{"compound": "BaIr2Sn2", "space_group": "No. 67", "system": "Ga incorporated on the Sn sublattice (4-fold site), site fraction 1/12", "method": "r²SCAN", "a-axis length [angstrom]": 6.463, "cell parameter along the b axis [angstrom]": 6.460, "cell parameter along the c axis [angstrom]": 11.03, "average nearest-neighbor distance at the 4-coordinate dopant site [angstrom]": 2.605, "relative change in volume per atom [%]": -1.065}